First-principles data

PBE0-D3(BJ)/SMD//B3LYP-D4 predicts that the Si-N cleavage reaction in the SiN_x wet etch by aqueous HF (model cluster Si(NH2)2F-NHSiH3) (extra explicit waters: 6, etchant: 1 M, mechanism: associative) (remark: this method missed its lab check) has a relative Gibbs energy of the post-reaction complex (25 °C, separated reactants as zero) of -91.6 kJ mol⁻¹.